Computed values

orthorhombic Cr$_{2}$Co$_{3}$Ni$_{3}$ (space group Fmmm, #69) was studied in PET-OMat-S (machine-learned potential), where its bulk modulus equals 172 GPa.